Cs₃Rb₂AuSb₂ in #166
functional: BEEF-vdW
formation energy: -0.49 eV per atom

YCuBi₂ in #129
functional: r2SCAN+SOC
remark: doubtful: it includes the strain energy of another functional's geometry
formation energy: -0.45 eV per atom